According to r2SCAN+rVV10, single Bi atom on freestanding 1H-WS2 monolayer with two adjacent S vacancies in the top S layer (where the adatom comes to rest after approaching the upper face) has a Bader charge of Bi of 0.24 e, a Hirshfeld magnetic moment of Bi of 0.23 μ_B, a total spin moment of the cell of 1 μ_B and a minimum Bi–W distance of 2.83 angstrom.
According to r2SCAN+rVV10, one Bi atom on free-standing monolayer 1H-MoSe2 with one Mo vacancy (where it lands) has a Bader charge of Bi of 0.88 e, a Hirshfeld magnetic moment of Bi of 0.06 μ_B, a total spin moment of the cell of 3 μ_B and a minimum Bi–Se distance of 2.62 angstrom.
According to r2SCAN+rVV10, one Bi atom on free-standing monolayer h-BN with a Stone-Wales defect (where it lands from below) (remark: the atom heals the defect) has a Bader charge of Bi of 0.03 e, a Hirshfeld magnetic moment of Bi of 2.82 μ_B, a total spin moment of the cell of 3 μ_B, a minimum Bi–N distance of 3.53 angstrom and a minimum Bi–B distance of 3.80 angstrom.
At the r2SCAN meta-GGA level, Bi on Cu's site at the intrinsic stacking fault on (111) in Cu (space group Fm-3m) shows a QTAIM charge of Bi in the site adjacent to the fault plane of 0.14 e, a nearest-neighbour distance of Bi at the site closest to the fault plane of 2.642 angstrom, a bismuth Bader net charge away from the fault (bulk-like site) of 0.14 e, a Bi nearest-neighbour distance far from the fault plane of 2.643 angstrom and a relaxation volume far from the fault of 16.3 Å3.